Simulation summary

harmonic transition-state theory on rev-vdW-DF2 predicts that RuOF₄* + B* -> RuOF₃* + BF* on Ru (0001) (remark: this method missed its lab check on barriers; a lower path, on which other bonds change too, may exist) has a common logarithm of the rate constant of the forward reaction in s⁻¹ per site, at 200 °C and unit coverages of 2.7, a common logarithm of the rate constant of the forward reaction in s⁻¹ per site, at 300 °C and unit coverages of 4.6, a common logarithm of the rate constant of the forward reaction in s⁻¹ per site, at 400 °C and unit coverages of 5.9 and a log10 of the site-normalized backward rate constant in s⁻¹ at unit coverages, 300 °C of -11.7.
harmonic transition-state theory on r2SCAN+rVV10//rev-vdW-DF2 gives the reaction MoCp(CO)2(NO)* + O* → Mo(cyclo[CCHCHCHCH])(CO)2(NO)* + OH* on Mo(111) (remark: the same calculation in rev-vdW-DF2 missed its lab check on barriers; further bonds break past the saddle) a common logarithm of the rate constant of the forward reaction in s⁻¹ per site, at 200 °C and unit coverages of 0.9, a common logarithm of the rate constant of the forward reaction in s⁻¹ per site, at 300 °C and unit coverages of 3.0, a common logarithm of the rate constant of the forward reaction in s⁻¹ per site, at 400 °C and unit coverages of 4.5 and a log10 of the site-normalized backward rate constant in s⁻¹ at unit coverages, 300 °C of 12.9.